Simulation summary

According to r²SCAN, Co6Al5Ga3 (space group Pm) has a volume of 13 Å³/atom. At the SevenNet-0 (machine-learned potential) level, Co5Al3 (space group Cmmm) shows a volume of 12 Å³/atom. At the SevenNet-l3i5 (machine-learned potential) level, BaSrPt4GeSb3 (space group I2_12_12_1, No. 24) shows a volume of 24 Å³/atom. At the GGA-PBEsol level, NaLi2MoO3F3 (space group R3, No. 146) shows a volume of 11 Å³/atom.